crystal	case	method	remark	standard free energy change ΔG° at 25 °C [kJ mol⁻¹]
the aqueous conversion of [Mo(H3SiO4)(OH)3(H2O)] (trigonal bipyramidal, triplet, ligand bound by 1 O, protonated at O ×3) to [Mo(H3SiO4)(OH)3(H2O)2] (octahedral, triplet, ligand bound by 1 O, protonated at O ×3)	balanced by liquid water; ligand, in any protonation state: silicate	PBE0-D3(BJ)/SMD//B3LYP-D4 with no outer waters	not checked against measurements	7.0
the aqueous conversion of [Ru(NH3)3(H2O)4]⁴⁺ (capped trigonal prismatic, singlet) to [Ru(NH3)3(H2O)3]⁴⁺ (octahedral, triplet)	balanced by liquid water	LC-ωPBE-D3(BJ)/SMD//B3LYP-D4 with no outer waters	not checked against measurements	-49.4
the aqueous conversion of [Cr(C6H5O2)(H2O)4]²⁺ (octahedral, quartet, ligand bound by 1 phenolic O and 1 phenolic OH, protonated at coordinated phenolic O) to [Cr(C6H5O2)(H2O)5]²⁺ (octahedral, quartet, ligand bound by 1 phenolic O, protonated at phenolic O)	balanced by liquid water; ligand, in any protonation state: catecholate	r²SCAN-D4/SMD//B3LYP-D4 with no outer waters	not checked against measurements	-5.7
the aqueous conversion of [Hf(C9H6NO)(OH)(H2O)5]²⁺ (dodecahedral, singlet, ligand bound by 1 phenolic O and 1 ring N) to [Hf(C9H7NO)(OH)2(H2O)4]²⁺ (capped trigonal prismatic, singlet, ligand bound by 1 phenolic O, protonated at ring N)	balanced by liquid water; ligand, in any protonation state: 8-hydroxyquinolinate	ωB97M-V/SMD//B3LYP-D4 with no outer waters	not checked against measurements	4.5
aqueous conversion of [Hf(C7H4O3)(H2O)6]²⁺ (square antiprismatic, singlet, ligand bound by 1 carboxyl O and 1 phenolic O) to [Hf(C7H5O3)(OH)(H2O)4]²⁺ (pentagonal bipyramidal, singlet, ligand bound by 1 carboxyl O and 1 phenolic O, protonated at carboxyl O)	balanced by liquid water; ligand, in any protonation state: salicylate	PBE0-D3(BJ)/SMD//B3LYP-D4 with no outer waters	not checked against measurements	-14.6
aqueous conversion of [Mn(C2H7NO)2(H2O)2]²⁺ (distorted octahedral, sextet, ligand bound by 2 alcohol OH and 2 amine N, protonated at coordinated alcohol O ×2) to [Mn(C2H7NO)2(H2O)3]²⁺ (octahedral, sextet, ligand bound by 1 alcohol OH and 2 amine N, protonated at alcohol O and coordinated alcohol O)	balanced by liquid water; ligand, in any protonation state: ethanolamine	LC-ωPBE-D3(BJ)/SMD//B3LYP-D4 with no outer waters	not checked against measurements	20.5
aqueous conversion of [Ru(C10H12N2O8)(H2O)]²⁻ (octahedral, singlet, ligand bound by 2 amine N and 3 carboxyl O) to [Ru(C10H12N2O8)]²⁻ (octahedral, singlet, ligand bound by 2 amine N and 4 carboxyl O)	balanced by liquid water; ligand, in any protonation state: ethylenediaminetetraacetate	PBE0-D3(BJ)/SMD//B3LYP-D4 with no outer waters	not checked against measurements	-9.8
aqueous conversion of [VO(C4H4O6)(OH)(H2O)2] (distorted octahedral, singlet, ligand bound by 1 alcohol O and 1 carboxyl O, protonated at alcohol O and carboxyl O) to [VO(C4H4O6)(OH)(H2O)] (octahedral, singlet, ligand bound by 1 alcohol O, 1 alcohol OH and 1 carboxyl O, protonated at carboxyl O and coordinated alcohol O)	balanced by liquid water; ligand, in any protonation state: L-tartrate	r²SCAN-D4/SMD//B3LYP-D4 with no outer waters	not checked against measurements	5.5
aqueous conversion of [Cr(C2H6NO)(H2O)4]²⁺ (octahedral, quartet, ligand bound by 1 alcohol O and 1 amine N) to [Cr(C2H7NO)(OH)(H2O)3]²⁺ (octahedral, quartet, ligand bound by 1 alcohol OH and 1 amine N, protonated at coordinated alcohol O)	balanced by liquid water; ligand, in any protonation state: ethanolamine	LC-ωPBE-D3(BJ)/SMD//B3LYP-D4 with no outer waters	not checked against measurements	5.4
aqueous conversion of [VOF(OH)2(H2O)]⁻ (square pyramidal, doublet) to [VOF(OH)2(H2O)]⁻ (trigonal bipyramidal, doublet)	-	ωB97M-V/SMD//B3LYP-D4 with 12 explicit outer waters and a learned potential's vibrations	not checked against measurements; unsure by about 10 kJ/mol	8.0
aqueous conversion of [VCl5(H2O)]⁻ (octahedral, doublet) to [VCl5]⁻ (trigonal bipyramidal, doublet)	equation balanced using liquid H2O	LC-ωPBE-D3(BJ)/SMD//B3LYP-D4 with no outer waters	not checked against measurements	4.3
aqueous conversion of [Ta(C6H5O)(OH)5]⁻ (octahedral, singlet, ligand bound by 1 phenolic O) to [TaO(C6H5O)(OH)3]⁻ (square pyramidal, singlet, ligand bound by 1 phenolic O)	balanced by liquid water; ligand, in any protonation state: phenolate	LC-ωPBE-D3(BJ)/SMD//B3LYP-D4 with no outer waters	not checked against measurements	2.2